Simulation summary

At the r2SCAN level, TaNb2Mo8 in C2/m ((001)-plane biaxial strain: +2%, cell clamped out of plane) (remark: doubtful) shows a total energy per atom referenced to zero strain of 21.13 meV per atom.
According to PBEsol, NaBaLaBr6 in P3 (+1% biaxial strain in the (0001) plane) has a total energy per atom referenced to zero strain of 0.661 meV per atom and an average in-plane stress (tensile positive) of 0.375 GPa.
At the MACE-MPA-0 (machine-learned potential) level, Co2Ni3Cu2Al7 in Amm2 ((010) in-plane biaxial strain of -2%) shows a total energy per atom referenced to zero strain of 10.77 meV per atom and an average in-plane stress (tensile positive) of -7.466 GPa.
At the GAM level, Cs4Tl4Te4SeS in P-1 ((001)-plane biaxial strain: -2.25%, cell clamped out of plane) shows a total energy per atom referenced to zero strain of 4.770 meV per atom and an average in-plane stress (tensile positive) of -0.693 GPa.
At the rVV10 level, C10H14O4Pt in P-1 ((001) in-plane biaxial strain of -0.8%) shows a total energy per atom referenced to zero strain of 0.118 meV per atom and an average in-plane stress (tensile positive) of -0.249 GPa.
At the PET-OMat-S (machine-learned potential) level, Hf2InN in R-3m (+2% uniaxial strain along [11-20]) shows a total energy per atom referenced to zero strain of 3.636 meV per atom and a σ (uniaxial, tension positive) of 3.488 GPa.
At the rev-vdW-DF2 level, GeSbTe3 in R3m ((0001)-plane biaxial strain: +4.5%, cell clamped out of plane) (remark: doubtful) shows a total energy per atom referenced to zero strain of 31.38 meV per atom.
At the PBEsol level, YScO4 in Cm ((001) in-plane biaxial strain of +0.5%) shows a total energy per atom referenced to zero strain of 0.373 meV per atom and an average in-plane stress (tensile positive) of 1.276 GPa.
At the SevenNet-0 (machine-learned potential) level, cubic BaSi2 ((001) in-plane biaxial strain of -0.75%) shows a total energy per atom referenced to zero strain of 0.031 meV per atom and an average in-plane stress (tensile positive) of -0.034 GPa.
According to PET-MAD-S 1.6 (machine-learned potential), Pt2Al3 in P-3m1 (-2% uniaxial deformation along [11-20]) has a total energy per atom referenced to zero strain of 3.728 meV per atom and a σ (uniaxial, tension positive) of -3.696 GPa.
According to LDA, Mg2ZnO3 in I4/mmm ((100)-plane biaxial strain: +1%, cell clamped out of plane) has a total energy per atom referenced to zero strain of 2.447 meV per atom and an average in-plane stress (tensile positive) of 4.125 GPa.
At the PET-MAD-S 1.6 (machine-learned potential) level, CuBS2 in I-42d (+2.25% shear strain between [110] and [001]) shows a total energy per atom referenced to zero strain of 1.770 meV per atom and a stress in shear of 1.768 GPa.
At the PET-OMAD-S (machine-learned potential) level, V6RhGa in Pm-3 ((110)-plane biaxial strain: -2.25%, cell clamped out of plane) shows a total energy per atom referenced to zero strain of 18.59 meV per atom and an average in-plane stress (tensile positive) of -10.64 GPa.
According to PBEsol, D019 Fe3Ga in P63/mmc ((0001) in-plane biaxial strain of -1.5%) (remark: doubtful) has a total energy per atom referenced to zero strain of 6.886 meV per atom.
According to MACE-MPA-0 (machine-learned potential), WCo5 in Cmmm ((001) in-plane biaxial strain of +1.2%) has a total energy per atom referenced to zero strain of 3.357 meV per atom and an average in-plane stress (tensile positive) of 3.795 GPa.
According to LDA, InBr in Cmcm ((010) in-plane biaxial strain of -3%) has a total energy per atom referenced to zero strain of 8.526 meV per atom and an average in-plane stress (tensile positive) of -1.594 GPa.
At the PET-OMat-S (machine-learned potential) level, corundum-type V2O3 in R-3c ([0001], [11-20] shear strain component = +1.12%) shows a total energy per atom referenced to zero strain of 0.342 meV per atom and a stress in shear of 0.871 GPa.
According to r2SCAN, Cs4RbCuSb2 in R-3m (+2% uniaxial deformation along [1-100]) has a total energy per atom referenced to zero strain of 0.239 meV per atom and a σ (uniaxial, tension positive) of 0.095 GPa.
At the PET-MAD-S 1.6 (machine-learned potential) level, Zr2Al3 in Fdd2 ((001) in-plane biaxial strain of -1%) shows a total energy per atom referenced to zero strain of 2.560 meV per atom and an average in-plane stress (tensile positive) of -2.295 GPa.
At the r2SCAN-L level, Pb7SnSe8 in Fm-3m ((001) in-plane biaxial strain of +0.5%) shows a total energy per atom referenced to zero strain of 0.561 meV per atom and an average in-plane stress (tensile positive) of 0.647 GPa.
At the MEAM (force field) level, Fe2Co in P-3m1 ((0001) in-plane biaxial strain of +1.2%) shows a total energy per atom referenced to zero strain of 4.297 meV per atom and an average in-plane stress (tensile positive) of 4.854 GPa.
According to EAM (force field), Pt2Pd3Cu in P4/mmm (uniaxial strain ∥ [100]: +1.6%, transverse dimensions constant) has a total energy per atom referenced to zero strain of 3.156 meV per atom and a σ (uniaxial, tension positive) of 4.294 GPa.
According to rigid-ion Morse (force field), Ba6SnO8 in Fm-3m ((001) in-plane biaxial strain of +3%) has a total energy per atom referenced to zero strain of 13.95 meV per atom and an average in-plane stress (tensile positive) of 3.317 GPa.
At the PBEsol level, enstatite (MgSiO3) ([010], [001] shear strain component = +4.5%) shows a total energy per atom referenced to zero strain of 5.054 meV per atom and a stress in shear of 3.439 GPa.